[r2SCAN meta-GGA] amorphous In-Ga oxide (In:Ga = 1:2), O atom (of a hydroxyl; neighbours Ga at 1.87 Å (which has 4 O), Ga at 2.00 Å (5 O); H at 0.982 Å; 0.98 Å from the defect) at interstitial H (charge -1; as a hydroxyl; nearest metals Ga at 2.3 Å, Ga at 2.4 Å, Ga at 2.6 Å, Ga at 3.0 Å and In at 3.3 Å) (remark: not checked against measurements; a learned potential made the glass; metals trap two of the electrons, and in HSE06 such forms are almost never as stable as charge +1; without the cell's charged background, about 0.2 eV higher per unit of positive charge; with the core hole its sign may differ): initial-state O 1s core-level binding energy shift relative to the O average in the defect-free film = 0.67 eV, initial-state ΔBE(O 1s) vs. the same atom without the defect = 0.82 eV
[r2SCAN meta-GGA] indium zinc oxide (amorphous, 1 In per 5 Zn), O atom (bonded to 1 In and 3 Zn; 3.91 Å from the defect) at an O vacancy (charge 0; the missing O was bonded to 2 In and 2 Zn; nearest metals In at 1.7 Å, Zn at 1.9 Å, Zn at 2.1 Å, In at 2.9 Å and Zn at 3.2 Å) (remark: not checked against measurements; a learned potential made the glass; it may ionize in a larger cell; with the core hole its sign may differ): initial-state O 1s core-level binding energy shift relative to the O average in the defect-free film = 0.05 eV, initial-state ΔBE(O 1s) vs. the same atom without the defect = 0.03 eV
[r2SCAN meta-GGA] gallium zinc oxide (amorphous, 1 Ga per 1 Zn), O atom (bonded to 2 Ga and 2 Zn; 3.34 Å from the defect) at an O vacancy holding one H (charge +1; as H on metal; the missing O was bonded to 2 Ga and 1 Zn; nearest metals Zn at 1.9 Å, Ga at 2.0 Å, Ga at 3.1 Å, Zn at 3.3 Å and Zn at 3.5 Å) (remark: not checked against measurements; a learned potential made the glass; without the cell's charged background, about 0.2 eV higher per unit of positive charge; with the core hole its sign may differ): initial-state O 1s core-level binding energy shift relative to the O average in the defect-free film = 0.86 eV, initial-state ΔBE(O 1s) vs. the same atom without the defect = 0.25 eV
[r2SCAN meta-GGA] indium gallium oxide (amorphous, 1 In per 5 Ga), O atom (bonded to 3 Ga; 3.56 Å from the defect) at an O vacancy holding two H (charge +2; as one H on metal and a hydroxyl; the missing O was bonded to 1 In and 2 Ga; nearest metals Ga at 1.8 Å, Ga at 1.9 Å, In at 2.5 Å, Ga at 3.2 Å and Ga at 3.6 Å) (remark: not checked against measurements; a learned potential made the glass; without the cell's charged background, about 0.2 eV higher per unit of positive charge; with the core hole its sign may differ): initial-state O 1s core-level binding energy shift relative to the O average in the defect-free film = 0.44 eV, initial-state ΔBE(O 1s) vs. the same atom without the defect = 0.17 eV
[r2SCAN meta-GGA] indium zinc oxide (amorphous, 1 In per 3 Zn), O atom (bonded to 4 Zn; 2.81 Å from the defect) at an O vacancy with one H 2.5 Å away (charge -1; as H on metal; the missing O was bonded to 1 In and 3 Zn; the metals nearest to the vacant site are Zn at 1.5 Å, Zn at 1.7 Å, In at 2.1 Å, Zn at 2.1 Å and Zn at 3.1 Å) (remark: not checked against measurements; a learned potential made the glass; it may ionize in a larger cell; metals trap two of the electrons, and in HSE06 such forms are almost never as stable as charge +1; without the cell's charged background, about 0.2 eV higher per unit of positive charge; with the core hole its sign may differ): initial-state O 1s core-level binding energy shift relative to the O average in the defect-free film = -0.08 eV, initial-state ΔBE(O 1s) vs. the same atom without the defect = 0.01 eV
[r2SCAN meta-GGA] a-InGaZnO₄ at a low density of 5.24 g/cm³, O atom (bonded to 1 In, 1 Ga and 2 Zn; 3.52 Å from the defect) at an O vacancy with one H 2.3 Å away (charge +1; as H on metal; the missing O was bonded to 1 In, 1 Ga and 1 Zn; the metals nearest to the vacant site are In at 2.1 Å, Zn at 2.4 Å, Ga at 3.3 Å, In at 3.5 Å and Zn at 3.7 Å) (remark: not checked against measurements; a learned potential made the glass; includes a lasting rearrangement of the glass; without the cell's charged background, about 0.2 eV higher per unit of positive charge; with the core hole its sign may differ): initial-state O 1s core-level binding energy shift relative to the O average in the defect-free film = -0.04 eV, initial-state ΔBE(O 1s) vs. the same atom without the defect = 0.14 eV
[r2SCAN meta-GGA] indium zinc oxide (amorphous, 5 In per 1 Zn), O atom (bonded to 3 In and 1 Zn; 3.69 Å from the defect) at interstitial H (charge +1; as a hydroxyl; nearest metals Zn at 2.4 Å, In at 2.6 Å, In at 2.7 Å, In at 3.0 Å and In at 3.1 Å) (remark: not checked against measurements; a learned potential made the glass; without the cell's charged background, about 0.2 eV higher per unit of positive charge; with the core hole its sign may differ): initial-state O 1s core-level binding energy shift relative to the O average in the defect-free film = -0.02 eV, initial-state ΔBE(O 1s) vs. the same atom without the defect = 0.14 eV
[r2SCAN meta-GGA] a-InGaZnO (In:Ga:Zn = 1:3:6), O atom (bonded to 3 In and 1 Zn; 3.81 Å from the defect) at an O vacancy (charge 0; the missing O was bonded to 1 Ga and 3 Zn; nearest metals Zn at 1.5 Å, Ga at 1.6 Å, Zn at 2.0 Å, Zn at 2.7 Å and Zn at 3.5 Å) (remark: not checked against measurements; a learned potential made the glass; with the core hole its sign may differ): initial-state O 1s core-level binding energy shift relative to the O average in the defect-free film = -0.12 eV, initial-state ΔBE(O 1s) vs. the same atom without the defect = 0.04 eV
[r2SCAN meta-GGA] a-InGaZnO (In:Ga:Zn = 3:1:1), O atom (bonded to 4 In; 3.95 Å from the defect) at interstitial H (charge -1; as a hydroxyl; nearest metals Ga at 2.5 Å, In at 2.6 Å, In at 2.6 Å, Ga at 2.6 Å and In at 3.1 Å) (remark: not checked against measurements; a learned potential made the glass; metals trap two of the electrons, and in HSE06 such forms are almost never as stable as charge +1; without the cell's charged background, about 0.2 eV higher per unit of positive charge; with the core hole its sign may differ): initial-state O 1s core-level binding energy shift relative to the O average in the defect-free film = 0.38 eV, initial-state ΔBE(O 1s) vs. the same atom without the defect = 0.38 eV
[r2SCAN meta-GGA] amorphous In-Ga oxide (In:Ga = 1:1), O atom (bonded to 2 In and 2 Ga; to 2 In and 1 Ga without the defect; 3.42 Å from the defect) at an O vacancy holding two H (charge 0; as two H on metals; the missing O was bonded to 3 Ga; nearest metals Ga at 1.6 Å, Ga at 2.1 Å, Ga at 2.4 Å, In at 3.3 Å and Ga at 3.4 Å) (remark: not checked against measurements; a learned potential made the glass; includes a lasting rearrangement of the glass; with the core hole its sign may differ): initial-state O 1s core-level binding energy shift relative to the O average in the defect-free film = -0.14 eV, initial-state ΔBE(O 1s) vs. the same atom without the defect = 0.17 eV
[r2SCAN meta-GGA] a-InGaZnO (In:Ga:Zn = 2:3:1), O atom (bonded to 2 In and 1 Ga; 3.60 Å from the defect) at an O vacancy holding two H (charge +2; as one H on metal and a hydroxyl; the missing O was bonded to 1 In and 2 Ga; nearest metals Ga at 1.8 Å, In at 2.2 Å, Ga at 2.5 Å, Ga at 3.4 Å and Ga at 3.8 Å) (remark: not checked against measurements; a learned potential made the glass; without the cell's charged background, about 0.2 eV higher per unit of positive charge; with the core hole its sign may differ): initial-state O 1s core-level binding energy shift relative to the O average in the defect-free film = -0.32 eV, initial-state ΔBE(O 1s) vs. the same atom without the defect = 0.12 eV
[r2SCAN meta-GGA] a-InGaZnO (In:Ga:Zn = 3:2:1), O atom (bonded to 1 In and 2 Ga; 3.25 Å from the defect) at an O vacancy (charge 0; the missing O was bonded to 1 In and 2 Ga; nearest metals Ga at 1.5 Å, In at 1.9 Å, Ga at 2.2 Å, Ga at 3.4 Å and Ga at 3.5 Å) (remark: not checked against measurements; a learned potential made the glass; with the core hole its sign may differ): initial-state O 1s core-level binding energy shift relative to the O average in the defect-free film = -0.23 eV, initial-state ΔBE(O 1s) vs. the same atom without the defect = -0.10 eV
[r2SCAN meta-GGA] Ga₂O₃ with an amorphous structure, O atom (bonded to 4 Ga; 3.72 Å from the defect) at interstitial H (charge +1; as a hydroxyl; nearest metals Ga at 2.5 Å, Ga at 2.5 Å, Ga at 2.6 Å, Ga at 2.8 Å and Ga at 2.8 Å) (remark: not checked against measurements; a learned potential made the glass; without the cell's charged background, about 0.2 eV higher per unit of positive charge; with the core hole its sign may differ): initial-state O 1s core-level binding energy shift relative to the O average in the defect-free film = -0.29 eV, initial-state ΔBE(O 1s) vs. the same atom without the defect = -0.01 eV
[r2SCAN meta-GGA] amorphous In-Ga-Zn oxide (In:Ga:Zn = 1:4:1), O atom (bonded to 1 In and 2 Ga; to 1 In, 2 Ga and 1 Zn without the defect; 3.91 Å from the defect) at an O vacancy (charge 0; the missing O was bonded to 2 Ga and 1 Zn; nearest metals Ga at 1.6 Å, Zn at 1.7 Å, Ga at 2.2 Å, Ga at 2.6 Å and In at 3.3 Å) (remark: not checked against measurements; a learned potential made the glass; with the core hole its sign may differ): initial-state O 1s core-level binding energy shift relative to the O average in the defect-free film = 0.08 eV, initial-state ΔBE(O 1s) vs. the same atom without the defect = 0.07 eV
[r2SCAN meta-GGA] a-InGaZnO (In:Ga:Zn = 10:1:1), O atom (bonded to 2 In and 2 Zn; 3.07 Å from the defect) at an O vacancy with one H 3.6 Å away (charge -1; as H on metal; the missing O was bonded to 3 In and 1 Zn; the metals nearest to the vacant site are In at 1.7 Å, In at 2.0 Å, In at 2.3 Å, In at 3.5 Å and In at 3.9 Å) (remark: not checked against measurements; a learned potential made the glass; it may ionize in a larger cell; metals trap two of the electrons, and in HSE06 such forms are almost never as stable as charge +1; without the cell's charged background, about 0.2 eV higher per unit of positive charge; with the core hole its sign may differ): initial-state O 1s core-level binding energy shift relative to the O average in the defect-free film = 0.06 eV, initial-state ΔBE(O 1s) vs. the same atom without the defect = 0.07 eV
[r2SCAN meta-GGA] gallium zinc oxide (amorphous, 1 Ga per 5 Zn), O atom (bonded to 2 Ga and 1 Zn; 3.07 Å from the defect) at an O vacancy with one H 2.3 Å away (charge -1; as H on metal; the missing O was bonded to 2 Ga and 1 Zn; the metals nearest to the vacant site are Ga at 1.6 Å, Ga at 1.8 Å, Zn at 2.5 Å, Zn at 2.9 Å and Zn at 3.3 Å) (remark: not checked against measurements; a learned potential made the glass; metals trap two of the electrons, and in HSE06 such forms are almost never as stable as charge +1; without the cell's charged background, about 0.2 eV higher per unit of positive charge; with the core hole its sign may differ): initial-state O 1s core-level binding energy shift relative to the O average in the defect-free film = -0.45 eV, initial-state ΔBE(O 1s) vs. the same atom without the defect = -0.28 eV
[r2SCAN meta-GGA] amorphous In-Zn oxide (In:Zn = 1:2), O atom (bonded to 2 In and 1 Zn; to 2 In and 2 Zn without the defect; 3.99 Å from the defect) at an O vacancy (charge +2; the missing O was bonded to 1 In and 3 Zn; nearest metals Zn at 1.9 Å, Zn at 2.3 Å, In at 2.3 Å, Zn at 2.6 Å and Zn at 2.9 Å) (remark: not checked against measurements; a learned potential made the glass; without the cell's charged background, about 0.2 eV higher per unit of positive charge; with the core hole its sign may differ): initial-state O 1s core-level binding energy shift relative to the O average in the defect-free film = -0.40 eV, initial-state ΔBE(O 1s) vs. the same atom without the defect = 0.05 eV
[r2SCAN meta-GGA] gallium zinc oxide (amorphous, 2 Ga per 1 Zn), O atom (bonded to 2 Ga and 1 Zn; 2.63 Å from the defect) at an O vacancy holding one H (charge -1; as H on metal; the missing O was bonded to 3 Ga; nearest metals Ga at 1.5 Å, Ga at 1.7 Å, Ga at 2.1 Å, Zn at 3.6 Å and Ga at 3.6 Å) (remark: not checked against measurements; a learned potential made the glass; metals trap two of the electrons; without the cell's charged background, about 0.2 eV higher per unit of positive charge; with the core hole its sign may differ): initial-state O 1s core-level binding energy shift relative to the O average in the defect-free film = -0.01 eV, initial-state ΔBE(O 1s) vs. the same atom without the defect = -0.22 eV
[r2SCAN meta-GGA] gallium zinc oxide (amorphous, 5 Ga per 1 Zn), O atom (bonded to 3 Ga; to 3 Ga and 1 Zn without the defect; 2.78 Å from the defect) at an O vacancy (charge 0; the missing O was bonded to 3 Ga and 1 Zn; nearest metals Ga at 1.6 Å, Ga at 1.8 Å, Ga at 2.1 Å, Zn at 2.7 Å and Ga at 3.5 Å) (remark: not checked against measurements; a learned potential made the glass; with the core hole its sign may differ): initial-state O 1s core-level binding energy shift relative to the O average in the defect-free film = -0.20 eV, initial-state ΔBE(O 1s) vs. the same atom without the defect = -0.30 eV
[r2SCAN meta-GGA] amorphous Ga-Zn oxide (Ga:Zn = 1:2), O atom (bonded to 3 Zn; 3.43 Å from the defect) at interstitial H (charge -1; as a hydroxyl; nearest metals Zn at 2.3 Å, Zn at 2.4 Å, Zn at 2.4 Å, Zn at 2.7 Å and Ga at 2.9 Å) (remark: not checked against measurements; a learned potential made the glass; it may ionize in a larger cell; metals trap two of the electrons, and in HSE06 such forms are almost never as stable as charge +1; includes a lasting rearrangement of the glass; without the cell's charged background, about 0.2 eV higher per unit of positive charge; with the core hole its sign may differ): initial-state O 1s core-level binding energy shift relative to the O average in the defect-free film = -0.37 eV, initial-state ΔBE(O 1s) vs. the same atom without the defect = 0.13 eV
[r2SCAN meta-GGA] indium zinc oxide (amorphous, 2 In per 1 Zn), O atom (bonded to 4 In; 2.65 Å from the defect) at interstitial H (charge -1; as H on metal; nearest metals In at 1.7 Å, Zn at 1.8 Å, In at 2.1 Å, In at 3.3 Å and In at 3.4 Å) (remark: not checked against measurements; a learned potential made the glass; usually not the lowest form at this charge; without the cell's charged background, about 0.2 eV higher per unit of positive charge; with the core hole its sign may differ): initial-state O 1s core-level binding energy shift relative to the O average in the defect-free film = -0.23 eV, initial-state ΔBE(O 1s) vs. the same atom without the defect = -0.07 eV
[r2SCAN meta-GGA] In₂O₃ with an amorphous structure, O atom (bonded to 3 In; 3.26 Å from the defect) at interstitial H (charge -1; as H on metal; nearest metals In at 1.8 Å, In at 2.0 Å, In at 2.9 Å, In at 3.1 Å and In at 3.1 Å) (remark: not checked against measurements; a learned potential made the glass; usually not the lowest form at this charge; includes a lasting rearrangement of the glass; without the cell's charged background, about 0.2 eV higher per unit of positive charge; with the core hole its sign may differ): initial-state O 1s core-level binding energy shift relative to the O average in the defect-free film = -0.37 eV, initial-state ΔBE(O 1s) vs. the same atom without the defect = -0.01 eV
[r2SCAN meta-GGA] a-InGaZnO (In:Ga:Zn = 5:1:6), O atom (bonded to 1 In, 1 Ga and 2 Zn; 3.09 Å from the defect) at an O vacancy (charge +2; the missing O was bonded to 4 Zn; nearest metals Zn at 2.0 Å, Zn at 2.1 Å, Zn at 2.1 Å, Zn at 2.3 Å and Ga at 3.3 Å) (remark: not checked against measurements; a learned potential made the glass; without the cell's charged background, about 0.2 eV higher per unit of positive charge; with the core hole its sign may differ): initial-state O 1s core-level binding energy shift relative to the O average in the defect-free film = 0.31 eV, initial-state ΔBE(O 1s) vs. the same atom without the defect = -0.14 eV
[r2SCAN meta-GGA] a-InGaZnO (In:Ga:Zn = 1:2:1), O atom (bonded to 2 In and 1 Ga; to 1 In, 1 Ga and 1 Zn without the defect; 2.78 Å from the defect) at an O vacancy holding one H (charge +1; as H on metal; the missing O was bonded to 1 In and 2 Zn; nearest metals Zn at 1.9 Å, In at 1.9 Å, Zn at 1.9 Å, Ga at 3.5 Å and Ga at 3.7 Å) (remark: not checked against measurements; a learned potential made the glass; includes a lasting rearrangement of the glass; without the cell's charged background, about 0.2 eV higher per unit of positive charge; with the core hole its sign may differ): initial-state O 1s core-level binding energy shift relative to the O average in the defect-free film = -0.34 eV, initial-state ΔBE(O 1s) vs. the same atom without the defect = 0.33 eV